DFT results

r2SCAN predicts that CsVCl3 (cesium vanadium trichloride) in P63/mmc, No. 194 (+0.5% biaxial strain in the (0001) plane) (remark: doubtful: the run may have ended in a false, metastable or unconverged electronic or spin state) has a cell parameter a of 7.376 Å, a lattice constant c of 5.762 Å, a mass density of 3.551 g/cm^3, an average nearest-neighbor distance of 2.702 Å, a min. Cl–1NN distance of 2.462 Å and a d_max from Cl to its first coordination shell of 2.462 Å. When unstrained CsVCl3 (hexagonal, CsNiCl3 type, P63/mmc) is measured, a = 7.23, c = 6.03 Å.
r2SCAN gives Pu3Ge in P4mm, No. 99 a net magnetization of 0.00 μ_B/atom.
LDA predicts that Y4Hf3Ge3O18 in Cm, No. 8 has a theoretical lowest direct band-gap energy E_dir of 3.619 eV.
LDA gives RbCN in Pmmn, No. 59 a volume per atom of 23.6 Å³/atom.